At the DFT (r2SCAN) level, NTa in P6₃/mmc, No. 194 (without spin polarization) shows a density ρ of 15.28 g/cm^3, an atomisation energy per atom of 7.62 eV/atom and a DOS at EF of 0.14 per eV per atom. Measurements on NTa (hexagonal, P-62m) find a cohesive energy of 7.8 eV per atom (atomization enthalpy at 298 K, thermochemical cycle). Measurements on NTa (ε, hexagonal B35) find a density of 14.3 g/cm³.
At the r2SCAN+rVV10 level, MnNi₂P₂ in P2₁/m, No. 11 shows a heat of formation of -0.46 eV/atom.